Task: estimate the DFT-r2SCAN result for interstitial H near the interface of amorphous SiO2 on β-Ga2O3(-201) (1.6 Å into the amorphous SiO2 from interface 2, bonded to 1 O at charge +1, bonded to 1 Ga at charge -1) (remark: one site in one model; one charge is only metastable; its depth differs with its charge; the same calculation in HSE06 missed its lab check).
Answer: thermodynamic transition level ε(+1/-1) relative to the β-Ga2O3 VBM 3.16 eV

Task: estimate the LAK on r2SCAN geometries result for an O atom (bonded to 1 In and 3 Ga; 3.13 Å from the defect) at interstitial H (charge +1; as a hydroxyl; nearest metals Ga at 2.4 Å, Ga at 2.5 Å, Ga at 2.5 Å, Zn at 2.6 Å and In at 3.1 Å) in amorphous In-Ga-Zn-O (In:Ga:Zn = 1:3:2) (remark: such values missed their lab check; a learned potential made the glass; the sign means little, as η is near 1).
Answer: C_Q(¹⁷O) -1.94 MHz

Q: What does detailed balance with unit sticking on r2SCAN+rVV10//rev-vdW-DF2 give for Al(C2H5)2I adspecies on the Al termination of CuAl2(001) (theta phase) (remark: the same calculation in rev-vdW-DF2 missed its lab check on binding energies)?
A: The log10 k_des(200 °C) in s⁻¹ is 0.4.

Q: What does PBEsol on HSE06 geometries give for a boron–zirconium defect pair (B_Si–Zr_Si) in quartz (silica) (#154) (charge 0, spin 1/2, about C1 symmetry, nucleus: Si with 4 O at 1.60 to 1.64 Å, 3.01 Å from the atom with the most spin) (remark: the isotropic part lacks core polarization)?
A: The A_iso(²⁹Si) is 10.0 MHz and the anisotropic ²⁹Si hyperfine constant b (A∥ = a + 2b) is -0.79 MHz.